Simulation summary

compound & symmetry & system & theory & remark & result \\
\hline
beta-GaS & P63/mmc & Si substituting for Ga, 1 in 16 & rVV10 & - & ΔE_sub 1.71 eV \\
Ni₇CoSi₂Ge₂ & No. 6 & Fe-for-Ni substitution (next to 1 Co, 1 Ge, 7 Ni and 4 Si), substitution level 1/14 & HSE06 & - & ΔE_sub 2.14 eV \\
Hf3TaNb3C7 & Cm & neutral C vacancy (site 5 of 7), 42-atom cell, from the pure elements & r2SCAN & - & formation enthalpy 0.79 eV \\
In₂Mg₅Sr & No. 71 & neutral Mg on the In site, supercell of 24 atoms & optB86b-vdW & - & DOS within ~0.4 eV of E_F 0.420 states/eV per atom \\
Pb₂NaO₆I & No. 14 & F-for-O substitution (site 3 of 3), substitution level 1/24 & HSE06 & - & lattice parameter a 6.091 Å; unit-cell edge length b 5.766 Å; unit-cell parameter c 10.23 Å; per-atom volume change ΔV/V_0 2.265 % \\
Sn7Si9 & Cm & Al substituting for Si (site 3 of 9), 1 in 27 & LDA & doubtful: it includes the strain energy of another functional's geometry & ΔE_sub 0.41 eV \\
Li₂KSbSe₄ & No. 121 & (1 0 0) surface plane, 10.5 Å slab & LDA & - & valence band maximum below the vacuum level 5.83 eV \\
WMnAl₂O₈ & No. 65 & neutral Al on the W site, supercell of 48 atoms & AM05+U & doubtful: the moment doesn't fit the electron count, so bands are partly filled on this k-mesh & net spin magnetisation per cell 9.797 Bohr magnetons; maximum local spin moment 3.050 Bohr magnetons \\